Computed values

Formula & Functional & Remark & Result \\
\hline
Ni(111) on Ta2O5(110) (B-type pentoxide structure) & r²SCAN+rVV10 & - & vertical distance across the interface 1.80 angstrom \\
SrSi on SiGe(110) & r²SCAN & - & interface energy per unit area 0.50 J/m² \\
CaSi on amorphous ZrO2 & r²SCAN & a learned potential made the glass & electrode work function (WF) after interface cleavage 2.789 eV; unrelaxed work of adhesion 2.608 J/m² \\
Ti5Si4(001) (P41212) grown on zinc silicon arsenide (110) (I-42d) & r²SCAN+rVV10 & this method failed a lab check: work of separation & ideal work of separation 1.81 J/m² \\